Computed values

formula  symmetry  method  theoretical smallest direct gap [eV]
CaCdZn4O6  Cm  HSE06  2.380
GeSiP2  P3m1  GW (G0W0@PBE)  1.819